Calculated properties

amorphous ZrF4, reaction Zr(OCH3)2* + 2 F* → Zr vacancy + ZrF2(OCH3)2(g) at a top Zr atom (originally bonded to 6 F), 1.39 nm² cell / ωB97M-V//r2SCAN+rVV10 (remark: not checked against measurements; one site of one small amorphous model) / ΔE_des of the etch product: 3.52 eV